crystal	space group	method	result
GaCr2Te4	Fd-3m	r²SCAN	ρ 5.91 g cm⁻³; E_hull (compound itself excluded from the hull) 28 meV atom⁻¹; cohesion energy 3.13 eV/atom; density of states at the Fermi energy 0.30 per eV per atom
Ag2CdP8	P21/c	HSE	theoretical VBM–CBM gap 1.2 eV